Computed values

Formula; Space group; System; Method; Remark; Result
SnZnS₂; -; indium on the zinc site (In_Zn) in a sheet, 1 in every 8 substituted; r2SCAN meta-GGA; -; "total spin moment per cell 1 μ_B; maximum site-projected spin moment 0.136 μ_B"
tetragonal MgV₂Ir₃; P4/mmm; -; HSE06 hybrid DFT; -; near-Fermi-level density of states (DOS, window half-width ≈ 0.2 eV) 0.633 states/eV per atom
rhombohedral Ir₄As₄TeSe₃; R3; -; vdW-DF-cx; doubtful: it includes the strain energy of another functional's geometry; heat of formation -0.48 eV per atom
AgZn2GaO4; I-42m; Co substituting for Ag, 1 in 4; DFT (PBEsol); doubtful: the moment doesn't fit the electron count, so bands are partly filled on this k-mesh; "near-Fermi-level density of states (DOS, window half-width ≈ 0.4 eV) 0.113 states/eV per atom; spin polarization near EF -64.02 %; total spin moment per cell 2.761 μ_B; maximum site-projected spin moment 2.334 μ_B"